{"formula": "GaSb (F-43m) with Si on 1.56% of the Ga sites (2.7×10²⁰ cm⁻³)", "case": "periodic array of neutral dopants, at the undoped r2SCAN+rVV10 lattice, no spin-orbit coupling", "xc": "LAK on r2SCAN geometries", "remark": "the same calculation in HSE06 missed its lab check", "optical bandgap increase with EF raised rigidly in the undoped host bands to give the same electron count [eV]": 0.387, "rigid-band conductivity effective mass of the pure host at the same free-electron density [m_0]": 0.162, "rigid-band unscreened plasma energy of the pristine host at equal electron density [eV]": 1.53}
{"formula": "Hf_Mg-doped MgZnO2 (Pmc21) at 6.25% site fraction, 1.3×10²¹ Hf/cm³", "case": "ordered alloy, periodic array of neutral dopants, at the undoped r2SCAN lattice, no spin-orbit coupling", "xc": "DFT-r2SCAN", "remark": "the same calculation in HSE06 missed its lab check", "optical bandgap increase with EF raised rigidly in the undoped host bands to give the same electron count [eV]": 1.588, "rigid-band conductivity effective mass of the pure host at the same free-electron density [m_0]": 0.601, "rigid-band unscreened plasma energy of the pristine host at equal electron density [eV]": 2.46}
{"formula": "orthorhombic MgZnO2 (Pmc2₁) doped with Sb at 3.12% of the Mg sites, i.e. 6.6×10²⁰ Sb per cm³", "case": "ordered alloy, periodic array of neutral dopants, at the undoped r2SCAN lattice, no spin-orbit coupling", "xc": "TASK on r2SCAN geometries", "remark": "the same calculation in HSE06 missed its lab check", "optical bandgap increase with EF raised rigidly in the undoped host bands to give the same electron count [eV]": 0.695, "rigid-band conductivity effective mass of the pure host at the same free-electron density [m_0]": 0.459, "rigid-band unscreened plasma energy of the pristine host at equal electron density [eV]": 1.41}
{"formula": "GaSb (F-43m) with Ge on 3.12% of the Ga sites (5.5×10²⁰ cm⁻³)", "case": "periodic array of neutral dopants, at the undoped r2SCAN+rVV10 lattice, no spin-orbit coupling", "xc": "TASK on r2SCAN geometries", "remark": "the same calculation in HSE06 missed its lab check", "optical bandgap increase with EF raised rigidly in the undoped host bands to give the same electron count [eV]": 0.606, "rigid-band conductivity effective mass of the pure host at the same free-electron density [m_0]": 0.176, "rigid-band unscreened plasma energy of the pristine host at equal electron density [eV]": 2.08}
{"formula": "As-doped CdTe (F-43m, 4.5×10²⁰ cm⁻³, 3.12% of Te sites substituted)", "case": "periodic array of neutral dopants, at the undoped r2SCAN+rVV10 lattice, no spin-orbit coupling", "xc": "HSE06 on r2SCAN geometries", "remark": "this method missed its lab check", "band-filling shift of the absorption edge for as many holes in the rigid bands of the dopant-free host [eV]": 0.262, "rigid-band optical mass of the undoped host at the same hole density [m_0]": 0.593, "unscreened ħω_p (undoped host, rigid bands, same hole concentration) [eV]": 1.02}
{"formula": "Si-doped GaSb (F-43m, 2.7×10²⁰ cm⁻³, 1.56% of Sb sites substituted)", "case": "periodic array of neutral dopants, at the undoped r2SCAN+rVV10 lattice, no spin-orbit coupling", "xc": "LAK on r2SCAN geometries", "remark": "the same calculation in HSE06 missed its lab check", "upward shift of the absorption onset energy [eV]": 0.313, "hole optical mass [m_0]": 0.313, "unscreened plasma frequency [eV]": 1.10}
{"formula": "GaAlAs2:Si (P-4m2, [Si] = 3.4×10²⁰ cm⁻³, 3.12% of Al sites)", "case": "ordered alloy, periodic array of neutral dopants, at the undoped r2SCAN lattice, no spin-orbit coupling", "xc": "DFT-r2SCAN", "remark": "the same calculation in HSE06 missed its lab check; the sampled k-points may miss some valleys", "increase in the optical gap ΔEg,opt (undoped host, equal electron density in jellium) [eV]": 0.309, "m*e,opt of the undoped host at matched carrier density with jellium compensation [m_0]": 0.276, "intraband plasma frequency of the pure host at equal electron doping with a homogeneous neutralizing background [eV]": 1.31}
{"formula": "InP:Hg (F-43m, [Hg] = 1.2×10²¹ cm⁻³, 6.25% of the In sublattice)", "case": "periodic array of neutral dopants, at the undoped r2SCAN+rVV10 lattice, no spin-orbit coupling", "xc": "LAK on r2SCAN geometries", "remark": "the same calculation in HSE06 missed its lab check", "upward shift of the absorption onset energy [eV]": 0.270, "hole optical mass [m_0]": 0.572, "unscreened plasma frequency [eV]": 1.72}
{"formula": "InP:Ca (F-43m, [Ca] = 1.2×10²¹ cm⁻³, 6.25% of the In sublattice)", "case": "periodic array of neutral dopants, at the undoped r2SCAN+rVV10 lattice, no spin-orbit coupling", "xc": "DFT-r2SCAN", "remark": "the same calculation in HSE06 missed its lab check", "upward shift of the absorption onset energy [eV]": 0.615, "hole optical mass [m_0]": 0.750, "unscreened plasma frequency [eV]": 1.50}
{"formula": "Hf-doped InAs (F-43m, 5.6×10²⁰ cm⁻³, 3.12% of In sites substituted)", "case": "periodic array of neutral dopants, at the undoped r2SCAN+rVV10 lattice, no spin-orbit coupling", "xc": "LAK on r2SCAN geometries", "remark": "the same calculation in HSE06 missed its lab check; dopant states pin the Fermi level, so the carrier count is an estimate", "optical bandgap increase with EF raised rigidly in the undoped host bands to give the same electron count [eV]": 0.964, "rigid-band conductivity effective mass of the pure host at the same free-electron density [m_0]": 0.206, "rigid-band unscreened plasma energy of the pristine host at equal electron density [eV]": 1.00}
{"formula": "GaAlAs2:Si (P-4m2, [Si] = 6.8×10²⁰ cm⁻³, 6.25% of Al sites)", "case": "ordered alloy, periodic array of neutral dopants, at the undoped r2SCAN lattice, no spin-orbit coupling", "xc": "LAK on r2SCAN geometries", "remark": "the same calculation in HSE06 missed its lab check", "optical bandgap increase with EF raised rigidly in the undoped host bands to give the same electron count [eV]": 0.254, "rigid-band conductivity effective mass of the pure host at the same free-electron density [m_0]": 0.354, "rigid-band unscreened plasma energy of the pristine host at equal electron density [eV]": 1.63}
{"formula": "CdTe (F-43m) with Cu on 3.12% of the Cd sites (4.5×10²⁰ cm⁻³)", "case": "periodic array of neutral dopants, at the undoped r2SCAN+rVV10 lattice, no spin-orbit coupling", "xc": "LAK on r2SCAN geometries", "remark": "the same calculation in HSE06 missed its lab check", "band-filling shift of the absorption edge for as many holes in the rigid bands of the dopant-free host [eV]": 0.250, "rigid-band optical mass of the undoped host at the same hole density [m_0]": 0.619, "unscreened ħω_p (undoped host, rigid bands, same hole concentration) [eV]": 1.00}